Computed values

Formula & System & Theory & Remark & Result \\
\hline
amorphous Si2N2O with 1.7 NH2, 3.4 OH and 3.4 NH per nm² & reaction O-H* + SiMe3(NMe2) → O-SiMe3* + HNMe2 (SiMe3(NMe2) = (dimethylamino)trimethylsilane), 1.18 nm² cell, gas at 10 Pa & transition-state theory on r2SCAN+rVV10 & this method missed its lab check on sticking probabilities; its edge-sharing tetrahedra may be unusually reactive; one patch of a glass that a learned potential made; the slab has a lower form & log10 of the net rate per site in s⁻¹ at 150 °C, ignoring competing reactions -0.6; log10 of the net rate per site in s⁻¹ at 250 °C, ignoring competing reactions -1.0; log10 of the net rate per site in s⁻¹ at 350 °C, ignoring competing reactions -1.3; log10 of the net rate per site in s⁻¹ at 450 °C, ignoring competing reactions -1.4 \\
non-crystalline Si$_{3}$N$_{4}$ with 4.3 surface NH$_{2}$ and 4.3 surface NH per square nanometer & reaction FC6H4NH2 → C6H5FN* + H* (by N-H scission, opening one of the surface's Si-N bonds), 1.16 nm² cell, gas at 10 Pa & transition-state theory on HSE06-D3(BJ)//r2SCAN+rVV10 & r2SCAN+rVV10 missed its lab check on sticking probabilities; a lower path may exist; its edge-sharing tetrahedra may be unusually reactive; one patch of a glass that a learned potential made; the adsorbed and transition states count from slightly different forms of the surface; the product can fall back, so it assumes a further step that takes 1 s; the slab has a lower form & log10 of the net rate per site in s⁻¹ at 150 °C, ignoring competing reactions -8.1; log10 of the net rate per site in s⁻¹ at 250 °C, ignoring competing reactions -7.1; log10 of the net rate per site in s⁻¹ at 350 °C, ignoring competing reactions -8.0; log10 of the net rate per site in s⁻¹ at 450 °C, ignoring competing reactions -8.8 \\
amorphous Al$_{2}$O$_{3}$ surface with an OH density of 7.2 nm⁻² & reaction [C5H7O2]* + MoCp2H2 → H* + [C5H7O2]MoH(C5H5)2 (MoCp2H2 = bis(cyclopentadienyl)dihydridomolybdenum) at a full inhibitor layer of acetylacetone (enol) (bound by Hacac + OH* → C5H7O2* + H2O; 3.6 per nm²), 1.11 nm² cell, gas at 10 Pa & transition-state theory on HSE06-D3(BJ)//r2SCAN+rVV10 & not checked against measurements; from a constrained structure, not a true saddle; one patch of a glass that a learned potential made; the final products' energy is unknown; the slab has a lower form; with estimated vibrations & log10 of the net rate per site in s⁻¹ at 150 °C, ignoring competing reactions -100.4; log10 of the net rate per site in s⁻¹ at 250 °C, ignoring competing reactions -81.4; log10 of the net rate per site in s⁻¹ at 350 °C, ignoring competing reactions -68.4 \\
bare W(110) & reaction HfCl4 → HfCl3* + Cl* at a full inhibitor layer of butylamine (bound by BuNH2 → C4H10N* + ½ H2; 6.1 per nm²), 1.48 nm² cell, gas at 10 Pa & transition-state theory on r2SCAN+rVV10 & not checked against measurements; a higher saddle may lie on the way; from a constrained structure, not a true saddle; the product can fall back, so it assumes a further step that takes 1 s; the top may be a constrained point on the way into the layer; with estimated vibrations & log10 of the net rate per site in s⁻¹ at 150 °C, ignoring competing reactions -34.9; log10 of the net rate per site in s⁻¹ at 250 °C, ignoring competing reactions -28.6; log10 of the net rate per site in s⁻¹ at 350 °C, ignoring competing reactions -25.8 \\
methylated amorphous SiO$_{2}$ with 2.8 × 10¹⁴ Si-CH$_{3}$/cm² and 1.4 × 10¹⁴ OH/cm² (SiOCH model) & reaction O-H* + Ru(EtCp)(NC4H4) → O-Ru(NC4H4)* + EtCpH (Ru(EtCp)(NC4H4) = (ethylcyclopentadienyl)(pyrrolyl)ruthenium), 1.45 nm² cell, gas at 10 Pa & transition-state theory on rev-vdW-DF2//r2SCAN+rVV10 & this method missed its lab check on sticking probabilities; a lower path may exist; one patch of a glass that a learned potential made; the product can fall back, so it assumes a further step that takes 1 s; the slab may have a lower form; with estimated vibrations & log10 of the net rate per site in s⁻¹ at 150 °C, ignoring competing reactions -20.2; log10 of the net rate per site in s⁻¹ at 250 °C, ignoring competing reactions -18.5; log10 of the net rate per site in s⁻¹ at 350 °C, ignoring competing reactions -15.3; log10 of the net rate per site in s⁻¹ at 450 °C, ignoring competing reactions -12.9 \\
Mo (110), bare & reaction Mo(NtBu)2(NMe2)2 → Mo(NtBu)(NMe2)2* + NtBu* (Mo(NtBu)2(NMe2)2 = bis(tert-butylimido)bis(dimethylamido)molybdenum) at a full inhibitor layer of butanal (bound by butanal → C4H7O* + ½ H2; 5.9 per nm²), 1.54 nm² cell, gas at 10 Pa & transition-state theory on rev-vdW-DF2//r2SCAN+rVV10 & not checked against measurements; a structure isn't fully relaxed; a surface atom is drawn up, over an unknown barrier; from a constrained structure, not a true saddle; its electronic state is in doubt; the final products' energy is unknown; the inhibitors move aside, over an unknown barrier; with estimated vibrations & log10 of the net rate per site in s⁻¹ at 150 °C, ignoring competing reactions -74.5; log10 of the net rate per site in s⁻¹ at 250 °C, ignoring competing reactions -61.5; log10 of the net rate per site in s⁻¹ at 350 °C, ignoring competing reactions -52.6 \\
Ru (0001), bare & reaction SiMe2Cl2 → SiC2H6* + Cl* + Cl* (in which further bonds part too; SiMe2Cl2 = dichlorodimethylsilane), 1.01 nm² cell, gas at 10 Pa & transition-state theory on r2SCAN+rVV10 & this method missed its lab check on sticking probabilities; other bonds change too; with estimated vibrations & log10 of the net rate per site in s⁻¹ at 150 °C, ignoring competing reactions 4.0; log10 of the net rate per site in s⁻¹ at 250 °C, ignoring competing reactions 3.3; log10 of the net rate per site in s⁻¹ at 350 °C, ignoring competing reactions 2.9; log10 of the net rate per site in s⁻¹ at 450 °C, ignoring competing reactions 2.5 \\
(0001) surface of wurtzite CoO bearing 5.7 bridging OH groups per square nanometre, representing cobalt native oxide & reaction OH* + BuSH → SBu* + H2O (BuSH = butanethiol), 1.40 nm² cell, gas at 10 Pa & transition-state theory on HSE06-D3(BJ)//r2SCAN+rVV10 & r2SCAN+rVV10 missed its lab check on sticking probabilities; includes a rearrangement of the surface & log10 of the net rate per site in s⁻¹ at 150 °C, ignoring competing reactions 4.4; log10 of the net rate per site in s⁻¹ at 250 °C, ignoring competing reactions 4.4; log10 of the net rate per site in s⁻¹ at 350 °C, ignoring competing reactions 4.3; log10 of the net rate per site in s⁻¹ at 450 °C, ignoring competing reactions 4.3 \\
amorphous TiO$_{2}$ surface with an OH density of 4.1 nm⁻² & reaction aniline → aniline* (which only swaps a proton with the surface), 1.46 nm² cell, gas at 10 Pa & transition-state theory on r2SCAN+rVV10 & this method missed its lab check on sticking probabilities; one patch of a glass that a learned potential made; other bonds change too; the product can fall back, so it assumes a further step that takes 1 s; the saddle may be that of another motion; the step only swaps a proton, and leaves the molecule whole; with estimated vibrations & log10 of the net rate per site in s⁻¹ at 150 °C, ignoring competing reactions -1.1; log10 of the net rate per site in s⁻¹ at 250 °C, ignoring competing reactions -2.6; log10 of the net rate per site in s⁻¹ at 350 °C, ignoring competing reactions -4.4; log10 of the net rate per site in s⁻¹ at 450 °C, ignoring competing reactions -5.7 \\
bare TiN(100) & reaction [C2H6N]* + Ru(PhEt)(Et-chd) → [C2H6N]Ru(PhEt)* + Et-chd (Ru(PhEt)(Et-chd) = (1-ethyl-1,4-cyclohexadiene)(ethylbenzene)ruthenium) at a full inhibitor layer of bis(dimethylamino)dimethylsilane (bound by SiMe2(NMe2)2 → SiC4H12N* + C2H6N*; 1.1 per nm²), less one molecule per cell,, 1.78 nm² cell, gas at 10 Pa & transition-state theory on r2SCAN+rVV10 & not checked against measurements; from a constrained structure, not a true saddle; its electronic state is in doubt; with estimated vibrations & log10 of the net rate per site in s⁻¹ at 150 °C, ignoring competing reactions -32.1; log10 of the net rate per site in s⁻¹ at 250 °C, ignoring competing reactions -25.8; log10 of the net rate per site in s⁻¹ at 350 °C, ignoring competing reactions -21.9 \\
H-capped silicon (100)-(2×1) surface, one H on each atom of the dimers & reaction Si-H* + HfCp(NMe2)3 → Si-Hf(C5H5)(NMe2)2* + HNMe2 (HfCp(NMe2)3 = (cyclopentadienyl)tris(dimethylamido)hafnium), 1.18 nm² cell, gas at 10 Pa & transition-state theory on ωB97M-V//r2SCAN+rVV10 & r2SCAN+rVV10 missed its lab check on sticking probabilities & log10 of the net rate per site in s⁻¹ at 150 °C, ignoring competing reactions -3.0; log10 of the net rate per site in s⁻¹ at 250 °C, ignoring competing reactions -2.9; log10 of the net rate per site in s⁻¹ at 350 °C, ignoring competing reactions -2.8; log10 of the net rate per site in s⁻¹ at 450 °C, ignoring competing reactions -2.7 \\
hydroxylated m-ZrO$_{2}$($\bar{1}$11) with 4.5 × 10¹⁴ bridging OH/cm² & reaction [C2H5O]* + Hf(NMe2)4 → NMe2* + [C2H5O]Hf(NMe2)3 (Hf(NMe2)4 = tetrakis(dimethylamido)hafnium) at a full inhibitor layer of ethanol (bound by EtOH + OH* → C2H5O* + H2O; 4.5 per nm²), 1.33 nm² cell, gas at 10 Pa & transition-state theory on ωB97M-V//r2SCAN+rVV10 & not checked against measurements; from a constrained structure, not a true saddle; other bonds change too; with estimated vibrations & log10 of the net rate per site in s⁻¹ at 150 °C, ignoring competing reactions -14.1; log10 of the net rate per site in s⁻¹ at 250 °C, ignoring competing reactions -12.9; log10 of the net rate per site in s⁻¹ at 350 °C, ignoring competing reactions -12.2 \\